DFT results

gas-phase DEA channel RuH(PF3)4 + e⁻ → RuH(PF3)3 + PF3⁻ | ωB97M-V//ωB97X-D3(BJ) (remark: not checked against measurements) | thermochemical threshold at 0 K: 2.10 eV